- nitrogen at the Σ5 [001](210) symmetrical tilt grain boundary in fcc copper, interstitial occupancy, solute areal density of 1.17×10¹⁴ cm⁻²: r²SCAN nearest-neighbor N-Cu distance (shortest) 1.94 angstrom, q_Bader(N solute) -1.24 e, GB expansion along the plane normal, referenced to the clean GB 0.08 angstrom